Simulation summary

compound	system	functional	remark	result
the aqueous cleavage of the Zr-O bond of Zr(OH)3-OZr(OH)3 (a cluster model of ZrO2) by water	4 further explicit waters, in pure water, hydrolysis	LC-ωPBE-D3(BJ)/SMD//B3LYP-D4	this method missed its lab check; the metal has fewer neighbors than in many solids, so may react far more easily than its film; the metal may hold too few waters; ωB97M-V's barriers on metals are below measured ones; forms with a further bridge, which can be much lower, were left out	Gibbs free energy of activation ΔG‡ at 25 °C for the greatest climb from the reactants or any previously reached minimum 50.3 kJ/mol; log10 of the Eyring rate constant per bond (s⁻¹) in pure water at 25 °C 4.0
the aqueous cleavage of the Si-N bond of Si(NHSiH3)(NH2)2-NHSiH3 (a cluster model of silicon nitride) by OH⁻ with N(CH3)4⁺	3 further explicit waters, etchant at 1 mol/L, its parts already together, associative path	r2SCAN-D4/SMD//B3LYP-D4	this method missed its lab check; ωB97M-V's Si-N barriers are far below those from measured etch rates	Gibbs free energy of activation ΔG‡ at 25 °C for the greatest climb from the reactants or any previously reached minimum 49.5 kJ/mol; log10 of the pseudo-first-order Eyring rate constant per bond in s⁻¹ at 25 °C and 1 mol/L preassociated etchant 4.1
H3PO4 etching of the Sn-O bond of the Sn(OH)3-OZn(OH)(H2O)2 cluster (model of an In, Ga, Zn or Sn oxide, e.g. IGZO or ITO) in water	1 M etchant, 3 more waters treated explicitly, bond from the metal to the incoming group forms first	LC-ωPBE-D3(BJ)/SMD//B3LYP-D4	this method missed its lab check; the metal has fewer neighbors than in many solids, so may react far more easily than its film; the metal may hold too few waters; ωB97M-V's barriers on metals are below measured ones; forms with a further bridge, which can be much lower, were left out	Gibbs free energy of activation ΔG‡ at 25 °C for the greatest climb from the reactants or any previously reached minimum 47.1 kJ/mol; log10 of the Eyring rate constant per bond (s⁻¹) at 25 °C and 1 M etchant 4.5
Si-Si bond cleavage in Si(OH)3-SiH2SiH3 (a cluster model of silicon) by HF2⁻ in aqueous solution	3 additional explicit water molecules, 1 M etchant, associative mechanism	ωB97M-V/SMD//B3LYP-D4	this method missed its lab check	Gibbs free energy of activation ΔG‡ at 25 °C for the greatest climb from the reactants or any previously reached minimum 51.3 kJ/mol; log10 of the Eyring rate constant per bond (s⁻¹) at 25 °C and 1 M etchant 3.8; base-10 logarithm of the second-order rate constant per bond in L/(mol·s) from the Eyring equation at 25 °C and infinite dilution 3.8
aqueous oxidation of the Si-Sb bond of SiH2(OH)-SbH2 (a cluster model of antimony-doped silicon) by H2O2 with HF	one-step oxidation mechanism, with 3 additional explicit waters, etchant as a preformed complex at 1 M	LC-ωPBE-D3(BJ)/SMD//B3LYP-D4	this method missed its lab check	Gibbs free energy of activation ΔG‡ at 25 °C for the greatest climb from the reactants or any previously reached minimum 103.3 kJ/mol; log10 of the pseudo-first-order Eyring rate constant per bond in s⁻¹ at 25 °C and 1 mol/L preassociated etchant -5.3
hydrolytic Si–N scission mediated by aqueous H3PO4 in a Si(OH)3-NH2 cluster representing silicon nitride	3 additional explicit water molecules, 1 M etchant, associative mechanism	ωB97M-V/C-PCM//B3LYP-D4	this method missed its lab check; another of the molecules may react from a side branch more easily; ωB97M-V's Si-N barriers are far below those from measured etch rates	Gibbs free energy of activation ΔG‡ at 25 °C for the greatest climb from the reactants or any previously reached minimum 38.9 kJ/mol; log10 of the Eyring rate constant per bond (s⁻¹) at 25 °C and 1 M etchant 6.0
the aqueous cleavage of the Ge-O bond of Ge(OH)3-OSiH3 (a cluster model of SiGe's oxide) by HF	4 further explicit waters, etchant at 1 mol/L, an alternative to the lowest path found, associative path	PBE0-D3(BJ)/SMD//B3LYP-D4	this method missed its lab check	Gibbs free energy of activation ΔG‡ at 25 °C for the greatest climb from the reactants or any previously reached minimum 39.1 kJ/mol
aqueous cleavage of the Si-O bond of Si(OH)3-OAs(OH)2 (a cluster model of arsenic-doped oxide) by two HF	reactants plus 3 explicit H2O, preformed etchant complex conc. 1 M, associative mechanism	r2SCAN-D4/SMD//B3LYP-D4	this method missed its lab check	Gibbs free energy of activation ΔG‡ at 25 °C for the greatest climb from the reactants or any previously reached minimum 48.7 kJ/mol; log10 of the pseudo-first-order Eyring rate constant per bond in s⁻¹ at 25 °C and 1 mol/L preassociated etchant 4.3